Task: estimate the optB86b-vdW on r2SCAN geometries result for Os migration by the vacancy mechanism in TiSi2 (Cmcm) (on Ti's site, paired with a vacancy of Ti, axes a < c < b) (remark: the same calculation in r2SCAN missed its lab check; an upper bound).
Answer: Ea for diffusion at constant cv 3.98 eV